Simulation summary

| crystal | symmetry | theory | volume [Å³/atom] |
|---|---|---|---|
| Cd2SeTe | R-3m, no. 166 | PBEsol | 24.7 |